First-principles data

chalcopyrite copper gallium telluride (I4̄2d), antimony atom occupying a tellurium lattice site, on 1 of 16 sublattice sites | PET-OMat-S (machine-learned potential) | ΔE_sub 0.70 eV
orthorhombic NbW (Cmme), (010) surface, slab thickness = 4.6 Å | MACE-MPA-0 (machine-learned potential) | specific surface energy 2.53 J/m²
ordered As₂Se₁.₅S₁.₅, nanosheet | r2SCAN (remark: doubtful) | ionisation energy 5.88 eV
NbMo2CN2 (P3m1), P substituting for C, 1 in 4 | PBE | a-axis length 2.954 angstrom | unit-cell parameter c 8.666 angstrom | average distance from the dopant site to its 6 nearest neighbors 2.338 angstrom | relative change in volume per atom 3.500 %